Simulation summary

Experimentally, bulk ZnTe (cubic, F-43m) has a band gap of 2.26 eV (300 K). With PBE, we obtain for a (10-10) slab of zinc telluride (P6422) (6.2 Å film) a calculated band gap of 1.06 eV.
Calculations on the (100) surface of ZrSiO4 (I-4m2) (5.6 Å film) with PBEsol yield a mean nearest-neighbour (NN) spacing of 1.765 angstrom, a distance between the top and bottom atomic planes of the slab of 4.713 angstrom and a shortest interatomic distance d_min of 1.625 angstrom.
With LDA, we obtain for CdI2-type hafnium diselenide an atomic volume of 23.3 Å3/atom.
With PBE+D3(BJ), we obtain for an arsenic atom occupying a selenium lattice site (next to 3 Nb) in NbMoSe4 (P-6m2) (25% As) a unit-cell parameter a of 3.311 angstrom, an average distance from the dopant site to its 3 nearest neighbors of 2.644 angstrom and a change in average atomic volume of -3.245 %.
With TPSS, we obtain for a (001) slab of pseudobrookite magnesium dititanate (10.1 Å film) (remark: doubtful: it includes the strain energy of another functional's geometry) a surface formation energy of 1.24 J/m^2.
With HSE06@PBE, we obtain for an isolated sheet of ordered Hf0.5Zr0.5S2 (C2/m) (1 layer) a calculated lowest direct bandgap of 2.230 eV.
Calculations on CoCuSi4 (R-3m) with PBEsol yield a DOS near E_F (about ±0.4 eV) of 0.286 states/eV per atom.
Calculations on NbSiC2 (P3m1) with PBE (remark: doubtful) yield a DOS near E_F (about ±0.4 eV) of 0.457 states/eV per atom.
With PBEsol, we obtain for a neutral hydrogen interstitial in ordered GaP0.5As0.5 (Cm) (under -0.75% of biaxial strain in the (11-20) plane ({110} on the underlying cubic axes), 36-atom cell, from the pure elements) a formation energy E_f of 1.71 eV.
Calculations on a neutral missing titanium atom in titanium mononitride (P63/mmc) (36-atom cell) with PBEsol yield a DOS near E_F (about ±0.4 eV) of 0.354 states/eV per atom.
Calculations on ThCr2Si2-type BaPd2As2 (I4/mmm) with PBE (remark: doubtful: the average over energy may be far from the value at the Fermi level itself, and can even change the other way) yield a DOS near E_F (about ±0.4 eV) of 0.520 states/eV per atom.
With MACE-MPA-0 (machine-learned potential), we obtain for ordered Sc0.5In0.5N (C2/m) a lowest optical-branch frequency at the BZ center (negative for an imaginary mode) of 108.9 cm⁻¹.